## bare TiN(100) against amorphous SiO2 terminated by 4.1 OH per nm², initial uptake of tricarbonyl(trimethylenemethane)ruthenium after the inhibitor hexafluoroacetylacetone (enol) (100 Pa; a full layer wherever it stays), precursor gas at 10 Pa
transition-state theory on optB88-vdW//r2SCAN+rVV10 (no better than guessing on published processes) results
remark: r2SCAN+rVV10 missed its lab check on sticking probabilities; first steps on ideal surfaces, not a film's selectivity; one patch of a glass that a learned potential made; the limits are for a further step that takes 1 s or no time; the reference surface relaxed to a lower form; the slab has a lower form; this approach missed its lab check on selectivity; uptake on TiN(100) may be too low
lower-bound log₁₀ uptake-rate ratio, TiN(100)/SiO2, at 250 °C: -34.0
lower-bound log₁₀ uptake-rate ratio, TiN(100)/SiO2, at 350 °C: -28.6
log10 of the TiN(100)/SiO2 uptake rate ratio, upper limit, at 250 °C: -31.7
log10 of the TiN(100)/SiO2 uptake rate ratio, upper limit, at 350 °C: -24.7